DFT results

missing O atom with S added, near the boundary of amorphous Al2O3 on amorphous InGaZnO4, distance from interface 1 into the amorphous Al2O3: 2.0 Å by HSE06 (remark: one site in one model; shallow levels aren't counted) => stable charge with the Fermi level at the VBM of amorphous InGaZnO4 2 e, stable charge with the Fermi level at the CBM of amorphous InGaZnO4 0.00 e
an O vacancy near the interface of amorphous SiO2 on amorphous InGaZnO4 (model 2), 0.4 Å into the amorphous SiO2 from interface 1, at a site bonded to 2 In + 1 Si by TASK (remark: one site in one model; shallow levels aren't counted; includes a wider rearrangement of the stack) => stable charge with the Fermi level at the VBM of amorphous InGaZnO4 2 e, stable charge with the Fermi level at the CBM of amorphous InGaZnO4 0.00 e